Simulation summary

[PBE0-D3(BJ)//ωB97X-D3(BJ)] gas-phase dissociation Ti(CH2Ph)Cl3 → Ti(CH2Ph)Cl2 + Cl (remark: not checked against measurements): bond dissociation energy at 0 K = 3.82 eV